Calculated properties

| crystal | space group | system | theory | remark | result |
|---|---|---|---|---|---|
| Zn2GeTe4 | I-42m | (101) surface, 5.3 Å film | HSEsol | doubtful: it includes the strain energy of another functional's geometry | E<sub>surf</sub> 0.2 J m⁻² |
| orthorhombic SnSiGe<sub>2</sub>(0 1 0) | Imm2 | 13.6-Å-thick slab passivated with hydrogen | r2SCAN meta-GGA | - | excess energy per unit surface area vs. the bulk and free H<sub>2</sub> molecules 0.371 J m⁻² |
| monoclinic Cu<sub>6</sub>Pt<sub>2</sub>Mn(0 0 1) | C2/m | 11.1-Å-thick slab | r2SCAN meta-GGA | not the ground state | total magnetic moment per atom 0.5 μB per atom |
| rhombohedral Ni<sub>2</sub>PtTe<sub>3</sub>Se<sub>3</sub> | R3 | - | r2SCAN+rVV10 | - | lattice parameter a 6.543 Å; lattice constant c 15.30 Å; density 8.186 g/cm3; mean nearest-neighbour (NN) spacing 2.491 Å; mean Se–neighbor distance (3 nearest neighbors) 2.488 Å |
| Pd7Cu5 | - | (100) film, about 7 Å thick ({10-10} on the underlying hexagonal axes) | DFT-LDA | - | work function 5.4 eV |
| In4Ga4SSe7 | P1 | neutral Ga vacancy (site 1 of 4), 32-atom cell, from the pure elements | r2SCAN+D3(BJ) | - | defect formation energy 2.5 eV |
| triclinic MoNCl<sub>3</sub> (molybdenum nitride trichloride) | P-1 | freestanding sheet, 1-layer | HSE06 hybrid DFT | - | calculated smallest direct gap 2.834 eV |
| Au4Ag3Al | P4/mmm | (110) surface, 10.5 Å film | optB88-vdW | doubtful: it includes the strain energy of another functional's geometry | E<sub>surf</sub> 1.0 J m⁻² |
| tetragonal Ca<sub>2</sub>CuO<sub>2</sub>Cl<sub>2</sub> (calcium copper oxychloride) | I4/mmm | (1 0 0)-oriented surface, 5.7-Å-thick slab | HSE06 hybrid DFT | doubtful: it includes the strain energy of another functional's geometry | E<sub>surf</sub> 0.9 J m⁻² |
| monoclinic Bi<sub>2</sub>KRbO<sub>4</sub>(1 0 0) | C2 | 13.1-Å-thick slab | r2SCAN meta-GGA | - | calculated energy gap 2.4 eV |
| rhombohedral Ga<sub>5</sub>Ba<sub>6</sub>O | R-3c | neutral gallium monovacancy (4-fold site), 24-atom supercell, referenced to the pure elements | r2SCAN meta-GGA | - | defect formation energy 1.9 eV |
| tetragonal AgAu<sub>6</sub> | P4/mmm | platinum atom occupying a gold lattice site (12-fold site), site fraction 1/24 | SG4 | - | N(E) within ~0.4 eV of E<sub>F</sub> 0.291 states/eV per atom |
| ZrCo3Si2 | P6/mmm | neutral C interstitial, 36-atom cell, from the pure elements | DFT (PBEsol) | - | defect formation energy 1.4 eV |
| cubic W<sub>5</sub>Nb<sub>3</sub> | Im-3m | neutral tungsten monovacancy (next to 8 W), niobium-rich, 32 atoms/cell | r2SCAN meta-GGA | - | defect formation energy 5.3 eV |
| tetragonal Rh<sub>4</sub>FeZrMg<sub>2</sub> | P4/mmm | tin atom occupying a magnesium lattice site (site 1 of 2), site fraction 1/8 | r2SCAN+rVV10 | - | N(E) within ~0.4 eV of E<sub>F</sub> 0.256 states/eV per atom; spin polarization near the Fermi level -6.95 %; net spin magnetisation per cell 17.99 Bohr magnetons; largest atomic spin magnetic moment 3.535 Bohr magnetons |
| trigonal MoNb<sub>2</sub>ZrN<sub>4</sub>(11-20) | P3m1 | 7.5-Å-thick slab | r2SCAN meta-GGA | - | mean nearest-neighbour (NN) spacing 2.092 Å; height difference between the highest and lowest nuclei in the film 6.158 Å; minimum interatomic distance 1.985 Å |
| Pb2SeTe | C2/m | (010) surface, 17.8 Å film | BEEF-vdW | - | ionisation energy 5.0 eV |
| tetragonal GaZn<sub>3</sub>Ca<sub>2</sub>Ge<sub>4</sub> | P-4m2 | neutral carbon at an interstitial site, calculated in a cell of 30 atoms | r2SCAN+D3(BJ)-ATM | - | N(E) within ~0.4 eV of E<sub>F</sub> 0.209 states/eV per atom |
| hexagonal GaPdLa | P-6m2 | mercury atom occupying a gallium lattice site, site fraction 1/12 | HSE06 hybrid DFT | - | ΔE<sub>sub</sub> 0.4 eV |
| monoclinic Al<sub>4</sub>In<sub>4</sub>P<sub>5</sub>Sb<sub>3</sub> | Pm | neutral phosphorus-on-antimony antisite (next to 1 Al and 3 In), 64-atom supercell, referenced to the pure elements | r2SCAN+SOC | doubtful: it includes the strain energy of another functional's geometry | defect formation energy -0.7 eV |
| triclinic Pd<sub>2</sub>Ca<sub>3</sub>Sr<sub>2</sub> | P-1 | - | HSE06 hybrid DFT | - | N(E) within ~0.4 eV of E<sub>F</sub> 0.462 states/eV per atom |
| filled skutterudite SnCo<sub>4</sub>Sb<sub>12</sub> | - | neutral antimony monovacancy, calculated in a cell of 34 atoms | rMGGAC | - | N(E) within ~0.4 eV of E<sub>F</sub> 0.203 states/eV per atom |
| monoclinic Zn<sub>6</sub>S<sub>5</sub>Se(1 0 0) | C2 | 17.2-Å-thick slab | TM | doubtful: it includes the strain energy of another functional's geometry | E<sub>surf</sub> 0.6 J m⁻² |
| orthorhombic RbFr<sub>4</sub>Br<sub>5</sub>(1 0 0) | Immm | 7.7-Å-thick slab | HSE06 hybrid DFT | - | mean nearest-neighbour (NN) spacing 3.590 Å; height difference between the highest and lowest nuclei in the film 5.158 Å; minimum interatomic distance 3.407 Å |
| YRh2GaSi | P4/nmm | neutral Ga interstitial, 30-atom cell | mBEEF | - | N(E) within ~0.4 eV of E<sub>F</sub> 0.378 states/eV per atom |
| CdHg2ZnS4 | I-42m | (100) surface, 5.7 Å film | r2SCAN meta-GGA | - | ionisation energy 6.4 eV |
| L12 PdCo<sub>3</sub> | - | - | r2SCAN meta-GGA | - | N(E) within ~0.2 eV of E<sub>F</sub> 0.742 states/eV per atom; mean Fermi speed 3.648 10⁵ m/s; spin polarization near the Fermi level -63.48 %; largest atomic spin magnetic moment 2.029 Bohr magnetons |
| Hf6InN | R-3 | As substituting for N, 1 in 4 | DFT (PBEsol) | - | N(E) within ~0.4 eV of E<sub>F</sub> 0.868 states/eV per atom |
| monoclinic Pb<sub>4</sub>MgSe<sub>5</sub>(1 0 0) | C2/m | 12.2-Å-thick slab | WC | doubtful: it includes the strain energy of another functional's geometry | E<sub>surf</sub> 0.5 J m⁻² |
| monoclinic V<sub>2</sub>NiSe<sub>4</sub>(0 1 0) | C2/m | 5.0-Å-thick slab | r2SCAN meta-GGA | - | N(E) within ~0.2 eV of E<sub>F</sub> 0.571 states/eV per atom |
| orthorhombic CdCu<sub>2</sub>SiS<sub>2</sub>Te<sub>2</sub>(1 1 0) | Fmm2 | 11.5-Å-thick slab | DFT (PBEsol) | - | E<sub>surf</sub> 0.4 J m⁻² |
| Cu2GeS2Se | Imm2 | - | r2SCAN+D3(BJ) | - | N(E) within ~0.2 eV of E<sub>F</sub> 0.039 states/eV per atom |